Calculated properties

With PBEsol on rescaled r2SCAN geometries, we obtain for He trapped at a vacancy of Ni in Ni3Si [Pm-3m] (He next to 8 Ni and 4 Si) (remark: not checked against measurements) a ZPE-uncorrected E_bind(He_i–vacancy) with attraction taken as positive of 2.96 eV and an energy released when the vacancy captures an interstitial He atom (positive if exothermic, with r²SCAN zero-point correction) of 2.96 eV. Calculations on He bound to the Ti vacancy in tetragonal titanium trialuminide [I4/mmm] (He next to 12 Al) with r2SCAN (remark: not checked against measurements) yield a ZPE-uncorrected E_bind(He_i–vacancy) with attraction taken as positive of 2.52 eV and a vacancy trapping energy of interstitial helium with zero-point correction (positive when trapping is favorable) of 2.55 eV.